compound & space group & functional & result \\
\hline
monoclinic Sc$_2$Zr$_3$NbN$_6$ & C2/m & r²SCAN & daylight through a 10 nm film 63 %; width of hyperbolic range 0.25 eV; mean interband ε2 from 800 to 2500 nm 43 \\
tetragonal La$_5$Bi$_4$Sb & I4/m & r2SCAN+rVV10 & electrons per atom (filled shells, La 5d) 1.9; electrons per atom (filled shells, La 4f) 0.2; band centre from the Fermi level (filled shells, La 4f) -1.15 eV; electrons per atom (filled shells, Bi 6s) 1.6; band centre from the Fermi level (filled shells, Bi 6s) -10.18 eV; electrons per atom (filled shells, Bi 6p) 3.7 \\